## ZrSi2O6 in C2/c
r2SCANh results
remark: without LO-TO splitting
top zone-centre optical mode: 1124 cm⁻¹

## CdC4O4 in No. 140
HSE06 with spin-orbit coupling results
HSE06 direct–fundamental gap difference including SOC: 0.25 eV
HSE06 energy gap without minus with spin-orbit interaction: 0.00 eV

## CIF3 in No. 64
HSE06+D3 results
calculated E_gap: 4.87 eV

## Sc2AsSe in No. 166
r2SCAN results
ρ_calc: 4.94 g/cm³
energy above the convex hull of competing phases: 6 meV per atom
cohesion energy: 5.12 eV per atom
N(EF): 0.42 per eV per atom